Simulation summary

crystal  space group  theory  relative energy vs. P2/c ordering [meV per atom]
orthorhombic TaInO₄  No. 18  MACE-MPA-0 (machine-learned potential)  67.72